* Ru2Al3 (space group I4/mmm), -4.5% biaxial strain in the (110) plane: r²SCAN density of states within about 0.2 eV of the Fermi level 0.224 states/eV per atom, energy relative to the unstrained cell 80.77 meV/atom, mean in-plane stress, positive in tension -23.64 GPa
* AgAl4Cu2 (space group I4/mmm), in the unit cell of RhCu2Al4: LDA density of states within about 0.2 eV of the Fermi level 0.275 states/eV per atom
* Al8Ga (space group I4/mmm): LDA density of states within about 0.2 eV of the Fermi level 0.416 states/eV per atom
* Ni2CuSn (space group I4/mmm): r²SCAN density of states within about 0.2 eV of the Fermi level 0.544 states/eV per atom, mean Fermi velocity 5.354 10⁵ m/s
* FePtRhV (space group Pmmm), ε_[001] = +1%, uniaxial: LDA (remark: doubtful) density of states within about 0.2 eV of the Fermi level 0.677 states/eV per atom, mean Fermi velocity 3.162 10⁵ m/s, spin polarisation near the Fermi level -51.96 %, largest spin moment on one atom 2.416 μB
* Pt3Ti2 (space group C2/m): AM05 density of states within about 0.2 eV of the Fermi level 0.849 states/eV per atom
* AlTi (space group P-6m2): PBEsol density of states within about 0.2 eV of the Fermi level 1.268 states/eV per atom, mean Fermi velocity 2.921 10⁵ m/s
* MnTe4Ti (space group P-3m1): MN15-L density of states within about 0.2 eV of the Fermi level 0.433 states/eV per atom, spin polarisation near the Fermi level 76.61 %, largest spin moment on one atom 4.143 μB
* Cu3HfS4 (space group P-43m): optB88-vdW (remark: doubtful: the average over energy may be far from the value at the Fermi level itself, and can even change the other way) density of states within about 0.2 eV of the Fermi level 1.014 states/eV per atom
* Si2V (space group Fddd), in the unit cell of TiSi2: PBEsol density of states within about 0.2 eV of the Fermi level 0.620 states/eV per atom
* AlCuMo (space group Fmmm): HSE06 density of states within about 0.2 eV of the Fermi level 0.326 states/eV per atom
* Si4TaV (space group Cm): PBEsol density of states within about 0.2 eV of the Fermi level 0.545 states/eV per atom, Drude plasma energy (mean over directions) 4.067 eV, resistivity times mean free path, ρλ (mean over directions) 13.44 10⁻¹⁶ Ω m²